Simulation summary

compound	space group	method	net magnetization [μ_B/atom]
TlAg3O3	P-62m	DFT-r2SCAN	0.00